[ωB97M-V/C-PCM//B3LYP-D4] Ge(SiH₃)(OH)₂-SiH₃ + HO₂⁻ reaction in aqueous solution (Ge–Si bond oxidation, SiGe cluster model), 3 further explicit waters, etchant at 1 mol/L, multistep oxidation (remark: this method missed its lab check; another path, with a much lower barrier, may be taken instead; ωB97M-V's barriers for Ge and SiGe are far above those from measured etch rates): activation free energy at 25 °C (largest rise from the reactants or any earlier minimum) = 40.7 kJ mol⁻¹, per-bond log10 TST rate (rate in s⁻¹) for 1 M etchant at T = 25 °C = 5.7
[r²SCAN-D4/SMD//B3LYP-D4] Si-O bond-breaking step in wet etching of low-k SiCOH (modeled by the Si(OSiH₃)₂(CH₃)-OSiH₃ cluster) by HCl in water, 3 further explicit waters, etchant at 1 mol/L, its parts already together, an alternative to the lowest path found, associative path (remark: this method missed its lab check): activation free energy at 25 °C (largest rise from the reactants or any earlier minimum) = 101.5 kJ mol⁻¹
[ωB97M-V/SMD//B3LYP-D4] the aqueous cleavage of the Ge-N bond of Ge(OH)3-NHGeH3 (a cluster model of germanium oxynitride) by F⁻, 3 further explicit waters, etchant at 1 mol/L, associative path (remark: this method missed its lab check): activation free energy at 25 °C (largest rise from the reactants or any earlier minimum) = 48.6 kJ mol⁻¹, per-bond log10 TST rate (rate in s⁻¹) for 1 M etchant at T = 25 °C = 4.3, log_10 of the second-order transition-state theory rate constant per bond in M⁻¹ s⁻¹ (25 °C, dilute limit) = 4.3
[ωB97M-V/SMD//B3LYP-D4] the aqueous oxidation of the Si-Ge bond of SiH(GeH3)(SiH3)-GeH3 (a cluster model of SiGe) by HO2⁻, 3 further explicit waters, etchant at 1 mol/L, multistep oxidation (remark: this method missed its lab check; ωB97M-V's barriers for Ge and SiGe are far above those from measured etch rates): activation free energy at 25 °C (largest rise from the reactants or any earlier minimum) = 52.7 kJ mol⁻¹, per-bond log10 TST rate (rate in s⁻¹) for 1 M etchant at T = 25 °C = 3.6, log_10 of the second-order transition-state theory rate constant per bond in M⁻¹ s⁻¹ (25 °C, dilute limit) = 3.6
[r²SCAN-D4/SMD//B3LYP-D4] the aqueous cleavage of the Ge-Ge bond of GeH2(GeH3)-GeH3 (a cluster model of germanium) by F⁻ with NH4⁺, 3 further explicit waters, etchant at 1 mol/L, its parts already together, an alternative to the lowest path found, direct path with no adduct (remark: this method missed its lab check; rough, as a constrained structure stands in for a saddle; ωB97M-V's barriers for Ge and SiGe are far above those from measured etch rates): activation free energy at 25 °C (largest rise from the reactants or any earlier minimum) = 159.4 kJ mol⁻¹
[DLPNO-CCSD(T)/CBS//B3LYP-D4 plus ωB97M-V/SMD solvation] nucleophilic cleavage by F⁻ of the Si–N bond in the Si(NH₂)(OH)₂-NHSiH₃ cluster model of Si3N4 in aqueous media, 3 further explicit waters, etchant at 1 mol/L, an alternative to the lowest path found, associative path (remark: this method missed its lab check; ωB97M-V's Si-N barriers are far below those from measured etch rates): activation free energy at 25 °C (largest rise from the reactants or any earlier minimum) = 76.5 kJ mol⁻¹
[LC-ωPBE-D3(BJ)/SMD//B3LYP-D4] Ge-H bond breaking in GeH₃-H (etchant: HF, solvent: water), 3 further explicit waters, etchant at 1 mol/L, an alternative to the lowest path found, associative path (remark: this method missed its lab check; ωB97M-V's barriers for Ge and SiGe are far above those from measured etch rates): activation free energy at 25 °C (largest rise from the reactants or any earlier minimum) = 146.1 kJ mol⁻¹
[r²SCAN-D4/SMD//B3LYP-D4] Ge–H bond-breaking reaction of Ge(SiH₃)₂(OH)–H, a cluster model for SiGe, with OH⁻(aq), 3 further explicit waters, etchant at 1 mol/L, an alternative to the lowest path found, associative path (remark: this method missed its lab check; ωB97M-V's barriers for Ge and SiGe are far above those from measured etch rates): activation free energy at 25 °C (largest rise from the reactants or any earlier minimum) = 87.7 kJ mol⁻¹
[ωB97M-V/C-PCM//B3LYP-D4] the aqueous cleavage of the Si-C bond of Si(OH)3-CH2CH2SiH3 (a cluster model of SiC or SiCO) by HF, 3 further explicit waters, etchant at 1 mol/L, an alternative to the lowest path found, associative path (remark: this method missed its lab check): activation free energy at 25 °C (largest rise from the reactants or any earlier minimum) = 174.3 kJ mol⁻¹
[r²SCAN-D4/SMD//B3LYP-D4] the aqueous cleavage of the Si-O bond of Si(OSiH3)(OH)2-OSiH3 (a cluster model of SiO2) by water (helped by NH4⁺), 3 further explicit waters, etchant at 1 mol/L, associative path (remark: this method missed its lab check): activation free energy at 25 °C (largest rise from the reactants or any earlier minimum) = 80.0 kJ mol⁻¹, per-bond log10 TST rate (rate in s⁻¹) for 1 M etchant at T = 25 °C = -1.2
[ωB97M-V/C-PCM//B3LYP-D4] aqueous cleavage of the B-O bond of B(OH)2-OSi(OH)3 (a cluster model of borosilicate glass) by water (helped by NH4⁺), 3 further explicit waters, etchant at 1 mol/L, associative path (remark: this method missed its lab check): activation free energy at 25 °C (largest rise from the reactants or any earlier minimum) = 68.6 kJ mol⁻¹, per-bond log10 TST rate (rate in s⁻¹) for 1 M etchant at T = 25 °C = 0.8
[PBE0-D3(BJ)/SMD//B3LYP-D4] breaking of the Si-O bond in a cluster model of SiO₂, Si(OH)₂F-OSiH₃, on reaction with HCl in the aqueous phase, 3 further explicit waters, etchant at 1 mol/L, its parts already together, direct path with no adduct (remark: this method missed its lab check): activation free energy at 25 °C (largest rise from the reactants or any earlier minimum) = 91.3 kJ mol⁻¹, log10 of the reaction rate per bond in 1/s from the Eyring equation at 25 °C with the preassociated etchant complex at 1 M = -3.2